DFT results

ordered Ga0.8Al0.2P (I-4) by DFT-r2SCAN => average volume per atom 20.3 A^3/atom